Computed values

We ran r²SCAN+rVV10 on rescaled rev-vdW-DF2 geometries on a single N_Si defect 0.5 Å beneath the Si-terminated t-WSi2(112) surface (optimized geometry has N off its nominal site) (remark: the same calculation in rev-vdW-DF2 missed its lab check on pure metals) and found that its substitution energy (N taken from gaseous NH3 minus 3/2 H2, Si returned to solid Si) is 2.08 eV and its segregation energy (from the like site 4.4 Å deep, negative if this site is favored) is -2.23 eV. We ran BEEF-vdW on rescaled rev-vdW-DF2 geometries on Si in place of one Co atom 0.2 Å below the Al/Co-terminated CoAl(110) surface (remark: the same calculation in rev-vdW-DF2 missed its lab check on pure metals) and found that its substitution energy (Si taken from solid Si, Co returned to ferromagnetic solid Co) is 0.29 eV and its segregation energy (from the like site 4.1 Å deep, negative if this site is favored) is -1.86 eV. We ran HSE06-D3(BJ)//r²SCAN+rVV10 on the etch step (*Si)GeCl3 → *SiCl + GeCl2(g) (GeCl2 leaving; once the site has reacted with 2 Cl2) on Si0.5Ge0.5(100)-(2×1), with one Cl on each dimer atom (at a site where one Ge atom starts bonded to Cl at 2.17, Cl at 2.17, Cl at 2.17, Si at 2.52 Å, 1.22 nm² cell) (remark: r2SCAN+rVV10 missed its lab check on desorption; includes the strain of a crowded layer; one random arrangement of the alloy) and found that its reaction energy (to the separated products) is -0.05 eV and its desorption energy of the gaseous product is 0.50 eV. We ran ωB97M-V//ωB97X-D3(BJ) on the gas-phase dissociation Si(SiMe3)F3⁻ → Si(SiMe3)F2 + F⁻ (remark: not checked against measurements; the ion is at best metastable; a dipole-bound anion wouldn't show in this basis) and found that its dissociation energy at 0 K is 3.02 eV. When an O atom (bonded to 1 In and 2 Zn at 1.89 to 2.11 Å) in amorphous InGaZnO4 (defect-free, quenched sample 4) is calculated with HSE06 on r²SCAN geometries (remark: such values missed their lab check; a learned potential made the glass), the quadrupole coupling C_Q of ¹⁷O is 5.05 MHz. When C40 Si2Ta (J ⟂ [11-20] within the (0001) surface plane, single crystal, Fuchs-Sondheimer-type diffuse surfaces with p = 0) is calculated with r²SCAN + a Boltzmann size-effect model (remark: not checked against measurements; its bulk resistivity comes from a calculation that missed its lab check), the square-wire resistivity at 295 K (5 nm wide) is 75.4 μΩ cm, the square-wire resistivity at 295 K (10 nm wide) is 55.6 μΩ cm and the square-wire resistivity at 295 K (20 nm wide) is 46.0 μΩ cm. When the gas-phase reaction cyclo[C(CH2CH3)(SiH3)CHCHCHCH] → cyclo[C(SiH3)CHCHCHCH] + C2H5 is calculated with ωB97M-V//PBE0-D3(BJ), the reaction enthalpy at 298 K is 297.0 kJ/mol. When the reaction TiCl4* → TiCl3* + Cl* on Si-terminated C54-TiSi2(111) precovered with 5.9 Cl per nm² (simulation cell of 1.36 nm² in the surface plane) is calculated with r²SCAN+rVV10//rev-vdW-DF2 (remark: the same calculation in rev-vdW-DF2 missed its lab check on clean surfaces' barriers; the surface itself rearranges), the energy of the transition state relative to the gas-phase reactant is 0.09 eV and the energy of the transition state less that on the clean surface, both relative to the gas is 0.61 eV. When the reaction O-H* + Mo(MeCp)(CO)2(NO) → O-Mo(CO)2(NO)* + MeCpH (Mo(MeCp)(CO)2(NO) = dicarbonyl(methylcyclopentadienyl)(nitrosyl)molybdenum) on amorphous SiO2 with a methylated surface, used as a model of SiOCH, having 2.8 Si-CH3 and 1.4 OH per square nanometer (1.45 nm² supercell, gas pressure 10 Pa) is calculated with transition-state theory on rev-vdW-DF2//r²SCAN+rVV10 (remark: not checked against measurements; one patch of a glass that a learned potential made; the slab may have a lower form), the Arrhenius activation energy of desorption of the gaseous product (250 °C) is 0.87 eV and the log10 of the rate constant of desorption of the gaseous product in s⁻¹ (250 °C) is 10.1. We ran r²SCAN+rVV10 on AlMe2Cl adsorbed on fluorinated rutile TiO2(110), with 5.2 terminal F and 5.2 bridging F per nm² (molecular adsorption, coverage 0.87 nm⁻²) (remark: the gap nearly closes, so it's sensitive to the cell and method; the surface is metastable, as it has a lower form; at best metastable, as a reacted form is lower in r2SCAN+rVV10) and found that its net Bader charge on the adsorbate is 0.67 e, its vacuum level shift on adsorption is -0.71 eV and its magnitude of the adsorbate's Hirshfeld spin moment is 0.68 μB. When interstitial F at the Si-terminated CoSi2(111)/N-terminated WC-type TaN(0001) coincidence interface (1 solute per 0.86 nm², 7:12 surface unit cell match, twist angle 10.9°, TaN strain -2.2% and -2.2%) is calculated with r2SCAN (remark: this method missed its lab check; an idealized interface, with no sites tried inside the TaN; a lower structure may exist; the clean interface may be only metastable; the fracture surfaces are metastable; the conductor would break within itself first), the Rice-Wang change in the work of separation per solute atom (negative if embrittling) (solute on the TaN fracture surface) is -2.95 eV and the change in the work of separation per area (solute on the TaN fracture surface) is -0.55 J/m². We ran rev-vdW-DF2//r²SCAN+rVV10 on the reaction H* + H* → H2(g) (recombinative desorption) at neighbouring atoms of two dimers in one row (Si-H and Si-H) on otherwise clean Si(001)-2×1, strained by −1.5% in its plane (2.29 nm² cell) (remark: r2SCAN+rVV10 missed its lab check on barriers; a state with two lone dangling bonds may have a lower, spin-polarized form) and found that its activation barrier is 1.72 eV and its reverse barrier (from the adsorbed products) is 0.36 eV. When a C atom (in C5H4N; bonded to N and C, and to O of the surface) of reacted pyridine (split into C5H4N (on Ir and O) and H (on Ir)) on p(2×2)-O/Ir(111) (0.25 ML, fcc hollow) (surface concentration Γ = 0.98 nm⁻²) is calculated with PBEsol ΔSCF on r²SCAN+rVV10 geometries (remark: not checked against measurements; other products may be lower), the core-level C 1s binding-energy shift (relative to C bonded to H, N and C in gaseous pyridine, after adding the adsorbate-free surface's work function) is 0.70 eV. When Ta(NH2)I4(ads) → Ta(NH)I4(ads) + H(ads) on ε-TaN(10-11) (N termination) is calculated with rev-vdW-DF2 (remark: this method missed its lab check; the barrier may be far too high, as the path may not begin at the reactant's lowest pose), the activation barrier from the adsorbed reactant is 1.05 eV. We ran HISS on a threefold-coordinated Si with two C and one N neighbours and an unpaired dangling bond, near the nitrided SiO2/4H-SiC(11-20) interface (0.6 Å into the 4H-SiC from interface 2, total charge 0, reaction: Si-H → bare Si + H in a nearby bond) (remark: one path at one site in one model; the bonds that change differ from those named; the same calculation in HSE06 missed its lab check) and found that its forward barrier is 3.45 eV, its reverse barrier is 0.60 eV and its reaction energy (final less initial state) is 2.85 eV. When aniline adsorbed on hydroxylated hexagonal La2O3(0001), with 10.0 OH per nm² (molecular adsorption, coverage 0.83 nm⁻²) is calculated with rev-vdW-DF2//r²SCAN+rVV10 (remark: not checked against measurements; one of several forms of this termination; the surface is metastable, as it has a lower form; a bond of the surface opens), the adsorption energy (negative if bound) is -0.92 eV.